{"compound": "α-quartz silicon dioxide", "system": "B–Mg defect pair (B(Si)–Mg(Si)), C1-symmetric defect with net charge -1", "method": "DFT (r2SCAN)", "average B–O bond length over 3 bonds to the defect B [Å]": 1.362, "net spin magnetic moment [μ_B]": 0}